{"compound": "PbSrTi₂O₆", "space_group": "No. 121", "method": "DFT-PBE", "remark": "without LO-TO splitting", "highest Γ-point phonon frequency [cm⁻¹]": 775}
{"compound": "ordered In₀.₅Al₁.₅O₃", "space_group": "No. 146", "method": "MACE-MPA-0 (machine-learned potential)", "remark": "without LO-TO splitting", "highest Γ-point phonon frequency [cm⁻¹]": 692}